Calculated properties

1. CsTe<sub>4</sub> in P2<sub>1</sub>/c, neutral cesium vacancy, supercell size: 40 atoms, chemical potential limit: Cs-rich: DFT (PBEsol) energy of formation 2.6 eV
2. zircon LuVO<sub>4</sub>, phosphorus dopant on an oxygen site, x_P = 4.17%: DFT (r2SCAN) calculated electronic gap between occupied and empty levels 0.698 eV
3. Sc3ZrGe2C2 in P3m1, Ti substituting for Sc (site 1 of 3), 1 in 12: DFT (PBEsol) energy of substitution -0.4 eV
4. GaSi<sub>3</sub>C<sub>3</sub>N in Pm: DFT (LDA) calculated E<sub>gap</sub> 2.6 eV
5. CsKNa<sub>2</sub>Te<sub>2</sub> in P-3m1: AM05 (remark: doubtful: it includes the strain energy of another functional's geometry) heat of formation -1.1 eV atom⁻¹
6. CoAsTe in P2<sub>1</sub>3, (001) facet, 14.8 Å slab: DFT (PBEsol) γ<sub>surf</sub> 1.0 J/m^2
7. DyVO4 in I41/amd, (110) surface, 5.0 Å film: hybrid DFT (HSE06) (remark: doubtful: it includes the strain energy of another functional's geometry) γ<sub>surf</sub> 0.6 J/m^2
8. BaSr<sub>2</sub>In<sub>3</sub>Sn<sub>3</sub>H<sub>3</sub> in R3: DFT (PBEsol) heat of formation -0.5 eV atom⁻¹
9. MnB<sub>4</sub> in Pnnm, (010) facet, 16.0 Å slab: DFT (PBEsol) WF 5.9 eV
10. BaMo2O6 in P-31m: SOGGA heat of formation -2.2 eV atom⁻¹
11. Pt<sub>5</sub>Ag<sub>3</sub> in Amm2: DFT (PBEsol) average volume per atom 15 Å³/atom
12. TiFe2Al5 in I4/mmm, Ge substituting for Al (13-fold site), 1 in 20: hybrid DFT (HSE06) (remark: doubtful: the cells may differ in a second way, such as a distortion that only some of them made, so their differences needn't come from the stated change) average DOS within approximately ±0.4 eV of the Fermi level 0.252 states/eV per atom, spin polarization ratio near the Fermi energy -4.62 %, total spin moment m<sub>s</sub> of the cell 19.49 μB, highest spin moment of any atom 2.877 μB
13. MgCd<sub>4</sub>Zn<sub>3</sub>O<sub>8</sub> in P3m1, neutral cadmium interstitial, 48 atoms per supercell, pure elements as reference: vdW-DF2 (remark: doubtful: it includes the strain energy of another functional's geometry) energy of formation 3.6 eV
14. CoGeTe in Pbca, (001) facet, 16.5 Å slab: MACE-MPA-0 (machine-learned potential) γ<sub>surf</sub> 0.4 J/m^2
15. Ge<sub>8</sub>S<sub>3</sub>Se<sub>5</sub> in P1, neutral germanium vacancy (site 1 of 6), 32 atoms per supercell, pure elements as reference: rVV10 energy of formation 1.7 eV
16. AuAgCuIn3 in C2/m: r2SCAN+SOC average DOS within approximately ±0.4 eV of the Fermi level 0.317 states/eV per atom
17. Sr<sub>3</sub>Al<sub>2</sub>Hf<sub>3</sub>O<sub>12</sub> in R3, neutral aluminum vacancy (site 2 of 2), 40 atoms per supercell: r2SCAN+D3(BJ)-ATM calculated width of the largest electronic gap close to E<sub>F</sub> 4.149 eV, calculated electronic gap between occupied and empty levels 0.000 eV
18. RbAlS<sub>2</sub> in Ama2: PET-MAD-S 1.6 (machine-learned potential) heat of formation -1.5 eV atom⁻¹
19. RuIn2 in P4/mmm, neutral In-on-Ru antisite, 24-atom cell: HISS average DOS within approximately ±0.4 eV of the Fermi level 0.312 states/eV per atom
20. Nb<sub>2</sub>WMo in P4/mmm, (110) facet, 9.0 Å slab: r2SCAN+rVV10 γ<sub>surf</sub> 3.1 J/m^2
21. MoCo<sub>3</sub>Si<sub>3</sub>Ge in P1: PET-OMat-S (machine-learned potential) polycrystalline transverse sound velocity 3.326 km/s, Debye temperature derived from elastic moduli 477.1 K
22. MgSc2Ir, (110) film, about 9 Å thick (on the ordered crystal's own axes), with Rh for the outermost Ir: optB86b-vdW average DOS within approximately ±0.2 eV of the Fermi level 0.869 states/eV per atom
23. WMo<sub>3</sub>Se<sub>7</sub>Te in Pm, neutral molybdenum vacancy (next to 4 Se and 2 Te), 24 atoms per supercell, pure elements as reference: rVV10 energy of formation 3.6 eV
24. La<sub>2</sub>Pd<sub>2</sub>Sn in P4/mbm, (101) facet, 12.2 Å slab: MS0 calculated E<sub>gap</sub> 0.0 eV
25. sudovikovite (PtSe<sub>2</sub>): rVV10 average DOS within approximately ±0.4 eV of the Fermi level 0.296 states/eV per atom
26. ZrPtSi<sub>2</sub> in Cmcm: hybrid DFT (HSE06) average DOS within approximately ±0.2 eV of the Fermi level 0.150 states/eV per atom
27. NbTi3O8 in C2/m, Hf substituting for Ti (site 1 of 2), 1 in 12: hybrid DFT (HSE06) (remark: doubtful: the cells may differ in a second way, such as a distortion that only some of them made, so their differences needn't come from the stated change) average DOS within approximately ±0.4 eV of the Fermi level 0.274 states/eV per atom
28. Co<sub>3</sub>Ag in P-6m2, (11-20) facet, 7.7 Å slab: WC (remark: doubtful: it includes the strain energy of another functional's geometry) γ<sub>surf</sub> 2.4 J/m^2
29. CrFe<sub>2</sub>GaC in P4/mmm, neutral carbon vacancy, 30 atoms per supercell: hybrid DFT (HSE06) average DOS within approximately ±0.4 eV of the Fermi level 0.302 states/eV per atom, spin polarization ratio near the Fermi energy -10.79 %, total spin moment m<sub>s</sub> of the cell 47.02 μB, highest spin moment of any atom 2.999 μB
30. TaPt<sub>3</sub>Se<sub>8</sub> in P-3m1, sulfur dopant on a selenium site (site 2 of 4), sublattice concentration 1/24: optB88-vdW (remark: doubtful: it includes the strain energy of another functional's geometry) energy of substitution -0.3 eV
31. LaAuO in P4/nmm: MACE-MPA-0+D3(BJ) (machine-learned potential) heat of formation -2.4 eV atom⁻¹
32. HfPt<sub>6</sub>Ga in P4/mmm, neutral platinum vacancy (next to 4 Ga and 8 Pt), 32 atoms per supercell, pure elements as reference: DFT (r2SCAN) energy of formation 1.3 eV